zinc-blende GaAs (space group F-43m), Be on Ga's site next to a vacancy of As, charge +2, C3v symmetry; r²SCAN; mean bond length d_Be–As from the defect Be to its 3 nearest As atoms (64-atom host supercell, 1×1×1 k-mesh): 2.212 Å; total magnetic moment (spin contribution): 0 Bohr magnetons